1. uncovered (10-10) face of ZnO in the wurtzite structure, reaction SiH2(NEt2)2 → SiH2(NEt2)* + NEt2* (dissociative adsorption), 1.34 nm² cell: HSE06-D3(BJ)//r2SCAN+rVV10 (remark: not checked against measurements) E_ads before reaction (negative = bound) -3.13 eV, reaction energy ΔE, separated reactants → product -2.09 eV, best-site reaction energy, separated reactants to product (best of the sites found) -2.26 eV
2. RuTi (Pm-3m), Na migration by the vacancy mechanism, on Ti's site, paired with a vacancy of Ti: RPBE on r2SCAN geometries (remark: not checked against measurements; may not be converged with the cell's size) Eb(solute–vacancy), with Eb > 0 for attraction -0.38 eV